Simulation summary

compound; case; functional; remark; mean length of the stretching bonds [Å]; Cartesian force constant between the bond's two atoms (along the bond) [eV/Å²]; share of the named motion in the band [%]
OH-terminated α-cristobalite SiO2(101) with 4.9 single Si-OH groups per nm²; "band of the symmetric N-C stretch of CH3 bonded to N (the lower in wavenumber of 2 such; one mode per cell) at the reacting site after the step Al-O-H* + Hf(NMe2)4 → Al-O-Hf(NMe2)3* + HNMe2 (earlier: AlMe3 monomer binds at O-H and loses Me as CH4, then H2O replaces the grafted group's Me with OH, releasing CH4 (twice)), lateral cell size 1.6 nm²"; r2SCAN+rVV10; the product may have lower forms; 1.466; 18.8; 64